Calculations on thermal ALD of Ir on Ir(111) from Ir(EtCp)(cod), then O2, then NH3 (doses: 10 Pa for 2 s then 100 Pa for 10 s then 100 Pa for 10 s, with 5 s purges, cod: 1,5-cyclooctadiene) with a mean-field microkinetic model on RPBE//rev-vdW-DF2 (worse than guessing on published processes) (remark: this model missed its lab check; the model has no sink for the precursor's carbon, so any that stays limits growth; etching; that may be false, as this functional puts deposition too far uphill; not yet steady; etching may be this functional's error) yield a net number of Ir atoms deposited per unit area per cycle at 200 °C of -260 atoms/nm².
With rev-vdW-DF2, we obtain for the band of the antisymmetric C-H stretch of CH3 bonded to C (one mode per cell) at the reacting site before the step Et* + H* → C2H6 (earlier: C2H6 dissociates at a bond to H) on bare Rh(111) (1.0 nm² cell) (remark: such values missed their lab check in r2SCAN+rVV10) a harmonic frequency ω of 3012 1/cm.
Calculations on Ce on Mo's site in 2H-MoSe2 [P63/mmc] with r2SCAN+rVV10 (remark: this charge state isn't settled) yield a Q$_{Bader}$(Ce), q = 0 of 1.56 e.
Calculations on a Pb-on-Dy substitution in cubic Dy$_{2}$O$_{3}$ (on the 8a site with 6 O neighbours at a mean 2.28 Å, with the pure elements as reservoirs) with rev-vdW-DF2 with HSE06 band edges (remark: the guest's 4f shell is frozen; not checked against measurements) yield an E$_{form}$ (E$_{F}$ at midgap) of 6.71 eV and a defect charge state q (E$_{F}$ at midgap) of -1 e.
With G0W0@ωB97X-D3(BJ)//ωB97X-D3(BJ), we obtain for gaseous Mo(NtBu)2Me2 (name: bis(tert-butylimido)dimethylmolybdenum) (remark: not checked against measurements) an ionization energy of occupied level 19, counted from the highest, degenerate levels grouped of 22.3 eV, an ionization energy of occupied level 20, counted from the highest, degenerate levels grouped of 22.6 eV and an ionization energy of occupied level 21, counted from the highest, degenerate levels grouped of 26.5 eV.
With DD-PBE0 on r2SCAN geometries, we obtain for an interstitial Fe atom in amorphous hydrogenated silicon carbonitride, a-SiCN:H, containing 39 at.% H (mean over cells' lowest sites) (remark: not checked against measurements; the glass is a bond-switching model; charge or spin leaves the guest in some cells; an electronic state is unsure; this method may prefer other sites; inside a band) a (3+/2+) defect level above the top of the valence band of -0.61 eV.
Calculations on C$_{2}$H$_{6}$ on clean In$_{0.5}$Ga$_{0.5}$As(110) (coverage 0.69 per nm², intact) with RPBE-D3//r2SCAN+rVV10 (remark: the same calculation in r2SCAN+rVV10 missed its lab check; the alloy is an ordered stand-in) yield a ΔE$_{ads}$ (negative means binding) of -0.22 eV.
Calculations on Be substituting for Ga at the Ga-core Lomer edge dislocation in GaAs [F-43m, cubic] (Burgers vector 1/2⟨110⟩, line along ⟨110⟩, glide plane (001), core structure: 5/7 ring, one defect per 16.0 Å of line) with r2SCAN (remark: the crystal between the cell's cores is strongly sheared) yield a d$_{NN}$(Be) at the dislocation core, q = -1 of 2.21 Å, a Löwdin atomic charge of Be at the dislocation core (defect charge state -1) of 1.36 e, a lowest-energy site to core center distance (q = -1) of 9.2 Å and a Voronoi excess volume, before segregation, of its most favourable core site at charge -1 of 1.5 %.
With harmonic transition-state theory on rev-vdW-DF2, we obtain for the reaction Al(acac)I* → AlI* + acac* on Al-terminated NiAl(100) (acac: acetylacetonate) (remark: this method missed its lab check on barriers) a log10(k$_{f}$/s⁻¹) at 200 °C of 4.1, a log10(k$_{f}$/s⁻¹) at 300 °C of 5.8, a log10(k$_{f}$/s⁻¹) at 400 °C of 7.0 and a log10 of the reverse rate constant in s⁻¹ at 300 °C, per site at unit coverages of 5.6.
With optB88-vdW//rev-vdW-DF2, we obtain for Al(CH$_{3}$)BrCl* → AlBrCl* + CH$_{3}$* on aluminum-terminated D0₂₃-phase ZrAl$_{3}$(110) (remark: this method puts whole depositions too far uphill) a reaction energy at infinite separation of the adsorbed species of 0.32 eV.
With HSE06, we obtain for In interstitial near the amorphous HfO$_{2}$/amorphous InGaZn$_{4}$O$_{7}$ interface (2.7 Å into the amorphous HfO2 from interface 1, bonded to 5 O at charge +3, bonded to 2 Hf + 3 O at charge +1) (remark: one site in one model; one charge is only metastable; not converged with the cell's size; this method missed its lab check) a (+3/+2) charge transition level above the VBM of amorphous InGaZn$_{4}$O$_{7}$ of 4.66 eV, a (+3/+2) charge transition level below the CBM of amorphous InGaZn$_{4}$O$_{7}$ of -2.19 eV, a (+3/+2) charge transition level above the VBM of amorphous HfO$_{2}$ of 4.45 eV, a (+3/+2) charge transition level below the CBM of amorphous HfO$_{2}$ of 1.11 eV, a (+3/+1) charge transition level above the VBM of amorphous InGaZn$_{4}$O$_{7}$ of 3.64 eV and a (+3/+1) charge transition level below the CBM of amorphous InGaZn$_{4}$O$_{7}$ of -1.16 eV.
With r2SCAN+rVV10//rev-vdW-DF2, we obtain for solid Fe(C7H7O2)2 (C7H7O2 has SMILES COC([O-])=C1C=CC=C1) (molecular crystal, space group C2/c, 4 formula units per primitive cell) (remark: the same calculation in rev-vdW-DF2 missed its lab check on differences between like compounds) a static energy of sublimation ΔE$_{sub}$, phonons and molecular vibrations excluded of 134.5 kJ/mol and an approximate solid-to-gas enthalpy change at 298 K (static energy change − 2RT) of 129.5 kJ/mol.
With LAK with a full core hole on r2SCAN geometries, we obtain for an O atom (neighbours Ga at 1.82 Å (which has 4 O), Ga at 1.87 Å (4 O), In at 2.14 Å (5 O)) in amorphous indium gallium oxide with an atomic In:Ga ratio of 1:2 (defect-free, quenched sample 7, 1 eV broadening, energy scale calibrated to ZnO's measured peak) (remark: such values missed their lab check; a learned potential made the glass) an E$_{onset}$ (O K-edge, σ = 0.25 Mb) of 532.61 eV, an absorption-weighted mean photon energy ⟨E⟩ at the O K edge from 528 to 548 eV of 538.66 eV, an energy position of peak 1 of 4 in the O K-edge X-ray absorption near-edge structure of 534.2 eV, an energy of the 2nd of 4 maxima in the oxygen K-edge X-ray absorption spectrum of 536.7 eV, an O K-edge XANES peak position (peak 3 of 4) of 538.2 eV and a 4th peak energy in O K-XANES (of 4 peaks) of 540.3 eV.
With CCSD(T)//ωB97X-D3(BJ), we obtain for the insertion channel of the gas-phase SiCl$_{2}$ + Ti(CH$_{3}$)Cl$_{3}$ reaction leading to Ti(SiCl$_{2}$CH$_{3}$)Cl$_{3}$ (remark: the same calculation in ωB97M-V missed its lab check on activation energies; its basis overbinds saddles with such heavy atoms, so the barrier is probably too low) an activation enthalpy ΔH‡ at 298 K for the singlet pathway from isolated reactants of 5.5 kJ/mol.
With DD-RSH-CAM, we obtain for Re on Si's site in Si2CN4 [Aea2] (remark: spin-orbit coupling matters here, and is left out; less sure for a partly filled d or f shell; the carriers may be the host's own; a charge may not be stable) a (-/3-) defect level above the top of the valence band of 5.89 eV, a (-/3-) defect level below the bottom of the conduction band of 1.57 eV, a (3-/4-) defect level above the top of the valence band of 6.98 eV and a (3-/4-) defect level below the bottom of the conduction band of 0.48 eV.
With HSE06, we obtain for the Ga–Li complex (Ga$_{Si}$–Li$_{i}$) in alpha-quartz SiO$_{2}$ (charge +1, spin 1/2, about C1 symmetry, nucleus: Si with 4 O at 1.59 to 1.70 Å, 1.7 Å from the atom with the most spin) (remark: HSE06, which gave the structure, may spread the hole too far) a local spin population from Voronoi analysis of -0.015 electrons, a s-orbital spin population in the atom's PAW sphere of -0.004 electrons, a PAW-sphere p spin population of the atom of -0.010 electrons and an integrated d spin density inside the atomic PAW sphere of -0.005 electrons.
Calculations on CH$_{3}$C(CH$_{3}$)NH adsorbed on the Hf/N-terminated HfN(100) surface with optB88-vdW//rev-vdW-DF2 (remark: the same calculation in rev-vdW-DF2 missed its lab check) yield a binding energy to the surface (negative if bound) of -1.99 eV and a formation energy E$_{f}$ with respect to gaseous CH$_{4}$, NH$_{3}$ and H$_{2}$ of 1.10 eV.
With optB88-vdW//rev-vdW-DF2, we obtain for Ru(Me-amd)2(CO)2 adsorbed on Ru(10-15) precovered with 10.6 B per nm² (1.69 nm² cell, Me-amd: N,N'-dimethylacetamidinate) (remark: the same calculation in rev-vdW-DF2 missed its lab check on clean surfaces; the surface itself rearranges; a bond is so stretched that an adsorbate may be little more than its pieces; the search may have missed a lower arrangement of the layer) a binding energy to the surface (negative if bound) of -3.34 eV.
With r2SCAN, we obtain for monolayer TiOI$_{2}$ in the NbOI$_{2}$ structure (uniform polarization reversal at fixed lattice) (remark: not checked against measurements) a switching barrier of 134.07 meV per 8-atom cell.
Calculations on the reaction Sc(Me2amd)3* → Sc vacancy + Sc(Me2amd)3(g) (Me2amd = N,N'-dimethylacetamidinate) at a top Sc atom (originally bonded to 6 F) on ScF$_{3}$(100) (6-fold coordinated site) (1.62 nm² cell) with RPBE//r2SCAN+rVV10 (remark: not checked against measurements; a state may be metastable; includes a rearrangement of the surface; the vacancy's form may be peculiar to r2SCAN+rVV10) yield an energy to desorb the etch product of 0.76 eV.
Calculations on initially bare Si0.5Ge0.5(100), with buckled dimers (p(2×2)), after adsorbing 6.5 HF per nm² (1.23 nm² cell) with HSE06//r2SCAN+rVV10 (remark: a rebuilt layer, which a real surface needn't reach; one random arrangement of the alloy; r2SCAN+rVV10 missed its lab check on level shifts) yield a highest occupied energy level in the top half of the slab with respect to vacuum of -6.22 eV and a local LUMO energy in the slab's upper half (vacuum level as zero) of -4.21 eV.
Calculations on the Ru_Al + N_i defect complex in Al [Fm-3m, cubic] (108-site supercell) with RPBE on rescaled r2SCAN geometries (remark: not checked against measurements; may not be converged with the k-mesh; only an order of magnitude, with no vibrational entropy) yield a log10 of the equilibrium association constant K = [XY]/([X][Y]) in dilute solution at 100 °C (pair and free-solute concentrations per host atom) of 1.4 and a log10 of the equilibrium association constant K = [XY]/([X][Y]) in dilute solution at 400 °C (pair and free-solute concentrations per host atom) of 1.2.
With a mean-field microkinetic model on optB88-vdW//rev-vdW-DF2 (worse than guessing on published processes), we obtain for thermal ALD of Ti5Si3 on Si/Ti-terminated Ti5Si3(0001) from Ti(N(CH3)2)4, then SiH2Cl2 (doses: 10 Pa for 2 s then 100 Pa for 10 s, with 5 s purges) (remark: this model missed its lab check; the model has no sink for the precursor's carbon, so any that stays limits growth; some by-products' volatility is assumed; etching; that may be false, as this functional puts deposition too far uphill) a net number of Si atoms deposited per unit area per cycle at 200 °C of -0.15 atoms/nm² and a net number of Ti atoms deposited per unit area per cycle at 200 °C of -0.26 atoms/nm².
With r2SCAN on r2SCAN+rVV10 geometries, we obtain for an unsupported 6-cation-layer HfO$_{2}$ (-111) slab cleaved from the monoclinic P21/c phase (with 2 H2O taken up on each face, doped with 2 N for O and 1 O vacancy per 44 Å² cell, dopants in the outermost cation layer) (remark: not checked against measurements) a N solution energy E$_{sol}$ (NH$_{3}$ as source, H$_{2}$O as by-product) of 1.173 eV per N.